r2SCAN+rVV10//rev-vdW-DF2 predicts that the dissociation of adsorbed HCOOH into COOH* and H* on Ru(10-15) bearing 2.2 trimethylenemethane per nm² (1.35 nm² cell, tmm: trimethylenemethane) (remark: the same calculation in rev-vdW-DF2 missed its lab check on clean surfaces' barriers; the layer has a lower arrangement that the search missed; the barrier may be too high, as the path starts above the reactants' lowest state; counts from the reactant's rearranged layer; the top may be too high, as its layer is in a higher form than the reactant's; the search may have missed a lower arrangement of the layer; the clean surface's value is doubtful) has a difference in gas-referenced transition-state energy between the covered and clean surfaces (covered − clean) of 0.42 eV.